Computed values

GaIn3S3Se3 (R3), -2% biaxial strain in the (0001) plane by LDA -> energy relative to the unstrained cell 8.755 meV/atom, mean in-plane stress, positive in tension -3.167 GPa
Mg2AsP7 (P1), +2% biaxial strain in the (001) plane by PET-MAD-S 1.6 (machine-learned potential) -> energy relative to the unstrained cell 5.360 meV/atom, mean in-plane stress, positive in tension 2.083 GPa
Pd2CaAsP3 (Imm2), -1.2% biaxial strain in the (001) plane by GGA-PBEsol -> energy relative to the unstrained cell 3.721 meV/atom, mean in-plane stress, positive in tension -2.613 GPa
Na2FrAsS4 (I-42m), +1.5% biaxial strain in the (100) plane by r²SCAN -> energy relative to the unstrained cell 1.480 meV/atom, mean in-plane stress, positive in tension 0.530 GPa
Hg2LiBSe4 (I-4), +3% biaxial strain in the (001) plane, other dimensions held by WC -> energy relative to the unstrained cell 12.61 meV/atom, mean in-plane stress, positive in tension 2.948 GPa
ZnSiN2 (R3m), +6.75% shear strain between [1-100] and [0001] by MACE-MPA-0 (machine-learned potential) -> energy relative to the unstrained cell 9.882 meV/atom, shear stress 4.160 GPa
Zn2La2AsSbO2 (P4mm), +1.6% biaxial strain in the (001) plane by GAM -> energy relative to the unstrained cell 3.344 meV/atom, mean in-plane stress, positive in tension 1.863 GPa
GaAlSb2O8 (P2), +1% biaxial strain in the (001) plane, other dimensions held by r2SCAN+rVV10 -> energy relative to the unstrained cell 3.179 meV/atom, mean in-plane stress, positive in tension 4.866 GPa